4-formula-unit SrTiO3 perovskite supercell with 1 Zr substituted for Ti, stress-free, space group P1, pseudocubic axes a ≤ b ≤ c / GGA-PBEsol (remark: the same calculation in r2SCAN+rVV10 missed its lab check; the cell is polar, so this may be a frozen ferroelectric's response; omits the quantum motion that keeps real SrTiO3 non-polar) / soft-mode frequency along a: 92 cm-1 / soft-mode frequency along b: 94 cm-1 / soft-mode frequency along c: 47 cm-1 / soft-mode share of the ionic permittivity along a: 0.15 / soft-mode share of the ionic permittivity along b: 0.20 / soft-mode share of the ionic permittivity along c: 0.16
rutile TiO2 with 1 Er for Ti and 1 Ta for Ti in 8 formula units, lowest arrangement found, stress-free, space group Cm, the ideal rutile cell's axes a ≤ b / GGA-PBEsol (remark: the same calculation in r2SCAN+rVV10 missed its lab check; the cell is polar, so this may be a frozen ferroelectric's response; undoped rutile TiO2 comes out much too soft) / soft-mode frequency along a: 19 cm-1 / soft-mode frequency along b: 19 cm-1 / soft-mode frequency along c: 83 cm-1 / soft-mode share of the ionic permittivity along a: 0.67 / soft-mode share of the ionic permittivity along b: 0.67 / soft-mode share of the ionic permittivity along c: 0.45